Calculated properties

hydroxylated α-cristobalite SiO₂(101) with 4.9 single silanols per nm², reaction O-Mg(C5H5)* + H2O → O-Mg(OH)* + CpH (co-reactant's ligand exchange; following O-H* + MgCp2 → O-Mg(C5H5)* + CpH; the grafted Mg is bonded to one O and one OH of the surface), periodic surface cell, 1.63 nm² / rev-vdW-DF2//r2SCAN+rVV10 (remark: r2SCAN+rVV10 missed its lab check on barriers) / activation energy from the adsorbed state: 0.55 eV / TS energy vs. separated reactants: -0.38 eV / activation energy of the reverse reaction starting from the adsorbed products: 0.43 eV / overall energy barrier including desorption (largest rise from any state to a later one): 0.72 eV
otherwise H-saturated Si(001)-2×1 with in-plane strain ε∥ = −3.0%, reaction Cl* + H* → HCl(g) (recombinative desorption) with one atom from each of two neighbouring top atoms that aren't dimerised (SiH-Cl and SiH-H), periodic surface cell, 2.22 nm² / ωB97M-V//r2SCAN+rVV10 with a CCSD(T) cluster correction (remark: r2SCAN+rVV10 missed its lab check on barriers; a lower path may exist) / activation energy E_a: 2.28 eV / activation energy of the reverse reaction starting from the adsorbed products: 1.58 eV